We ran DFT-r2SCAN on N3 P1 Si1 (Cc) and found that its volume is 11.2 Å³ per atom.